First-principles data

HCO* → CH* + O* on Ru(0001)
functional: harmonic transition-state theory on r2SCAN+rVV10//rev-vdW-DF2
remark: the same calculation in rev-vdW-DF2 missed its lab check on barriers
log10 of the forward rate coefficient in s⁻¹ at 200 °C: 3.9
log10 of the forward rate coefficient in s⁻¹ at 300 °C: 5.5
log10 of the forward rate coefficient in s⁻¹ at 400 °C: 6.6
log10(k<sub>rev</sub>/s⁻¹) at 300 °C, per site at unit coverages: -7.6

elementary step MoCl<sub>2</sub>* → MoCl* + Cl* on C-covered Mo(110) with 5.3 preadsorbed C atoms per nm², 1.12 nm² cell
functional: harmonic transition-state theory on rev-vdW-DF2
remark: this method missed its lab check on clean surfaces' barriers; the surface itself rearranges; the layer has a lower arrangement that the search missed; the layer rearranges into a higher form than its reference, and a lower one may exist
log10 of the forward rate coefficient in s⁻¹ at 200 °C: 10.7
log10 of the forward rate coefficient in s⁻¹ at 300 °C: 11.0
log10 of the forward rate coefficient in s⁻¹ at 400 °C: 11.2